O2 Sr1 Zn1 in No. 152 by rigid-ion Morse (force field) → lowest optical phonon at the zone centre (negative if imaginary) 51.01 cm⁻¹
I4 K1 Rb2 Tl1 in No. 10, -2.4% uniaxial strain along [100] by DD-r2SCANH → calculated band gap 5.55 eV
ilmenite-type ZnSnO3, +3% biaxial strain in the (0001) plane, other dimensions held by DFT (PBEsol) → energy relative to the unstrained cell 26.20 meV/atom, mean in-plane stress, positive in tension 11.41 GPa
Ac1 Na2 S4 Y1 in No. 10, at 3 GPa by HSE06 hybrid DFT → volume 23.5 Å³ per atom
Co1 Cu2 Ir1 S4 in No. 6 by DFT (PBEsol) → mean electron effective mass 0.46 electron masses
Bi1 Cd1 K3 Mg1 O6 in No. 5 by MS1 → calculated smallest direct gap 2.022 eV
CoRh3Fe2Ga2 in Fmmm by HSE06 hybrid DFT → net magnetic moment 1.25 μB per atom
Al1 Fe4 Si2 V1 in No. 166, -2.25% biaxial strain in the (10-10) plane by DFT (PBEsol) (remark: without LO-TO splitting) → highest zone-center phonon frequency 420 cm⁻¹
Cd3 Co2 Fe1 Rh3 Sc3 in No. 44 by r2SCAN meta-GGA (remark: doubtful: it relaxed to a cell whose proportions differ from the given one's by over 8%) → volume 16.1 Å³ per atom
As1 La1 Pt1 in No. 63 by r2SCAN+SOC → volume 22.5 Å³ per atom
In1 Nb1 O4 in No. 13, at 8 GPa by DD-RSH-CAM → calculated smallest direct gap 6.400 eV
Nb1 Rh2 Sn1 in No. 139 by HSE06 hybrid DFT → calculated band gap 0.00 eV
CsMgH2F in P4/mmm by DFT-LDA → mean electronic relative permittivity 3.586, long-wavelength refractive index (mean over directions) 1.894, birefringence (extraordinary less ordinary index) -0.099
As1 Mg2 P1 Rb2 in No. 99 by DFT (PBEsol) → static dielectric constant 11.5
In1 S1 Sc1 Se3 Zn1 in No. 1 by WC → formation energy -0.89 eV per atom
Pb2 S4 Si1 in No. 11 by DFT (PBEsol) → lowest optical phonon at the zone centre (negative if imaginary) -61.24 cm⁻¹, mean electronic relative permittivity 9.128, long-wavelength refractive index (mean over directions) 3.021
ordered Sn0.5Si0.5O2 in No. 65 by evGW0@r2SCAN → calculated smallest direct gap 4.871 eV
Al6 As1 N2 P2 Sb1 in No. 1 by vdW-DF-cx → calculated band gap 0.00 eV
Sc4TiO8 in C2/m, +0.75% biaxial strain in the (010) plane by DFT (PBEsol) → volume 12.2 Å³ per atom
Ca3 Ga1 O1 in No. 221, -1.6% biaxial strain in the (001) plane by r2SCAN+rVV10 (remark: doubtful: the k-mesh, or the interpolation on it, may be too coarse) → energy relative to the unstrained cell 4.417 meV/atom, mean in-plane stress, positive in tension -1.742 GPa
Cd3 Se1 Te5 Zn3 in No. 8 by rVV10 (remark: without LO-TO splitting) → highest zone-center phonon frequency 182 cm⁻¹
Hf3CO2 in I4/mmm, on the lattice of Hf3CN2 by WC → density of states within about 0.2 eV of the Fermi level 0.356 states/eV per atom
Al3 In1 P2 Sb2 in No. 160, +1.5% biaxial strain in the (0001) plane by r2SCAN+D4+SOC → volume 26.4 Å³ per atom
As2 P1 Sc6 Se3 in No. 12 by r2SCAN meta-GGA → density of states within about 0.4 eV of the Fermi level 0.404 states/eV per atom